Compound & Space group & System & Functional & Result \\
\hline
C15b YMgNi4(100) slab & - & top layer a half layer of Mg, then 2 Ni & DFT-r2SCAN & vertical relaxation of surface magnesium (negative towards the centre of the slab) -0.05 Å \\
iron disilicide (FeSi2) & P4/mmm & (101) face, top layer Si, then Fe & DFT-r2SCAN & vertical relaxation of surface silicon (negative towards the centre of the slab) -0.09 Å \\
Ca2InN(021) slab & Cmcm & top layer CaIn, then N & DFT-r2SCAN & vertical relaxation of surface calcium (negative towards the centre of the slab) -0.13 Å; vertical relaxation of surface indium (negative towards the centre of the slab) 0.09 Å \\
hafnium molybdate (HfMo2O8) & P-3m1 & (0001) face, top layer O, then Mo & r2SCAN+rVV10 & vertical relaxation of surface oxygen (negative towards the centre of the slab) 0.02 Å \\
Gd3(BO3)S3 & P-1 & (001) surface, ending in S over S and Gd & DFT-r2SCAN & vertical relaxation of surface sulfur (negative towards the centre of the slab) 0.05 Å \\
GeS & Pmma & (001) surface, ending in S over Ge & r2SCAN+rVV10 & vertical relaxation of surface sulfur (negative towards the centre of the slab) 0.01 Å \\
Mn2CoAl3(100) slab & P4/mmm & top layer a half layer of Mn2Co, then 3 Al & DFT-r2SCAN & vertical relaxation of surface manganese (negative towards the centre of the slab) -0.02 Å; vertical relaxation of surface cobalt (negative towards the centre of the slab) 0.01 Å \\
TiTa2O6(100) slab & P42/mnm & top layer 3 O, then TiTa2 & DFT-r2SCAN & vertical relaxation of surface oxygen (negative towards the centre of the slab) -0.01 Å \\